Computed values

Within r2SCAN meta-GGA, Ga2(SeO4)3 (R-3) is found to have a Se-site V_zz of 2.91 ×10²¹ V/m² and an asymmetry parameter of the electric field gradient at Se of 0.73.
Y3Pd2Ag3 (P-62m) was studied in r2SCAN meta-GGA, where its Ag-site V_zz equals 9.36 ×10²¹ V/m² and its asymmetry parameter of the electric field gradient at Ag equals 0.27.